DFT results

- clean (110) surface of tungsten, reaction [C6H6N]* + Ta(NMe2)5 → NMe2* + [C6H6N]Ta(NMe2)4* (Ta(NMe2)5 = pentakis(dimethylamido)tantalum) at a full inhibitor layer of aniline (bound by aniline → C6H6N* + ½ H2; 2.7 per nm²), less one molecule per cell,, 1.48 nm² cell: rev-vdW-DF2//r2SCAN+rVV10 (remark: not checked against measurements) reaction energy from the separated reactants to the adsorbed products -0.61 eV